## hexagonal In₂BiLaO₆ (#187)
HSE06 hybrid DFT results
calculated density: 7.268 g/cm^3
mean distance to the closest neighbouring atom: 2.172 angstrom
lattice parameter a: 3.766 angstrom
unit-cell edge length c: 25.05 angstrom
mean distance d_avg of the 6 nearest atoms from the La site: 2.413 angstrom

## tetragonal Al₅CoMn₄ (#123)
PET-OMat-S (machine-learned potential) results
lowest optical-branch frequency at the BZ center (negative for an imaginary mode): 88.91 cm^-1